Calculated properties

compound  symmetry  system  theory  remark  ¹¹⁵In isotropic hyperfine constant [MHz]  axial component of the ¹¹⁵In hyperfine tensor, (A∥ − a_iso)/2 [MHz]
c-In2O3  -  O-site F neighboring In-site Mg, charge +1, spin 1/2, on the In site with 6 O at a mean 2.18 Å, about C1 symmetry, nucleus: In with 6 O at 2.14 to 2.19 Å, 2.19 Å from the atom with the most spin  PBEsol on HSE06 geometries  the isotropic part lacks core polarization  -113  -2.20
InGaZnO4  #10  In-site W neighboring a missing In atom, Ga and Zn ordered in rows, charge +1, spin 1/2, on the In site with 6 O at a mean 2.19 Å and the In site with 6 O at a mean 2.19 Å, about C1 symmetry, nucleus: In with 6 O at 2.14 to 2.22 Å, 5.06 Å from the atom with the most spin  PBEsol on HSE06 geometries  the isotropic part lacks core polarization  -5.20  0.27